1. In-doped wurtzite Zn$_{0.67}$Mg$_{0.33}$O with In on 4.17% of cation sites and charge-compensating vacancies on 2.08% of cation sites, zero pressure, one Zn$_{29}$Mg$_{16}$In$_{2}$O$_{48}$ SQS: r2SCAN (remark: the same calculation in r2SCAN+rVV10 missed its lab check) optical permittivity perpendicular to c 3.65, optical permittivity along c 3.72
2. wurtzite ZnO with Na on 16.7% of the cation sites and B on 16.7% of the cation sites, stress-free, one quasi-random Zn32Na8B8O48 cell: PBEsol (remark: the same calculation in r2SCAN+rVV10 missed its lab check) optical permittivity perpendicular to c 4.07, optical permittivity along c 4.17
3. wurtzite GaN with Be on 12.5% of the cation sites and Ge on 12.5% of the cation sites, stress-free, one quasi-random Ga36Be6Ge6N48 cell: HSE06 (remark: the same calculation in r2SCAN+rVV10 missed its lab check) optical permittivity perpendicular to c 5.06, optical permittivity along c 5.23
4. Sr and Sn co-doped wurtzite GaN (8.33% and 8.33% of cation sites, respectively), zero pressure, one Ga$_{40}$Sr$_{4}$Sn$_{4}$N$_{48}$ SQS: r²SCAN+rVV10 (remark: this method missed its lab check) optical permittivity perpendicular to c 5.85, optical permittivity along c 6.02
5. Zn and Ge co-doped wurtzite GaN (25% and 25% of cation sites, respectively), zero pressure, one Ga$_{24}$Zn$_{12}$Ge$_{12}$N$_{48}$ SQS: LDA (remark: the same calculation in r2SCAN+rVV10 missed its lab check) optical permittivity perpendicular to c 6.19, optical permittivity along c 6.41